- tetragonal TaPt6Al (No. 123): HSE elastic tensor component C33 364.6 GPa, elastic tensor component C44 135.1 GPa, Hill-averaged Poisson ratio 0.315, longitudinal acoustic velocity (polycrystalline average) 4.658 km s⁻¹, transverse sound velocity vt of the polycrystalline aggregate 2.422 km s⁻¹, Debye temperature from elastic wave velocities 326.4 K
- Zr2CN4 (P-3m1): GGA-PBEsol elastic tensor component C33 319.7 GPa, elastic tensor component C44 15.13 GPa, Hill-averaged Poisson ratio 0.408, longitudinal acoustic velocity (polycrystalline average) 6.688 km s⁻¹, transverse sound velocity vt of the polycrystalline aggregate 2.639 km s⁻¹, Debye temperature from elastic wave velocities 385.1 K
- hexagonal HfTiNS (No. 186): GGA-PBEsol elastic tensor component C33 347.3 GPa, elastic tensor component C44 151.1 GPa, Hill-averaged Poisson ratio 0.241, longitudinal acoustic velocity (polycrystalline average) 6.374 km s⁻¹, transverse sound velocity vt of the polycrystalline aggregate 3.721 km s⁻¹, Debye temperature from elastic wave velocities 523.2 K
- CsLuTeSe (R3m): GGA-PBEsol elastic tensor component C33 72.90 GPa, elastic tensor component C44 21.02 GPa, Hill-averaged Poisson ratio 0.253, longitudinal acoustic velocity (polycrystalline average) 3.111 km s⁻¹, transverse sound velocity vt of the polycrystalline aggregate 1.790 km s⁻¹, Debye temperature from elastic wave velocities 184.2 K